DFT results

cesium hexafluorobismuthate (space group R-3, No. 148)
functional: r2SCAN
density: 5.06 g/cm^3
signed distance to the hull of all other phases (positive above): -128 meV/atom
cohesive energy: 3.44 eV atom⁻¹

corundum-type vanadium sesquioxide
functional: r2SCAN+U
density: 4.90 g/cm^3
measured: density = 4.87 g/cm³ (corundum, given as specific gravity)

HfTa2Os4IrB2 (space group P4/mbm)
functional: PBE
density: 18.01 g/cm^3
cohesive energy: 8.05 eV atom⁻¹
Fermi-level density of states: 0.25 per eV per atom

orthorhombic zinc germanium nitride
functional: r2SCAN
density: 6.05 g/cm^3
signed distance to the hull of all other phases (positive above): -231 meV/atom
cohesive energy: 4.04 eV atom⁻¹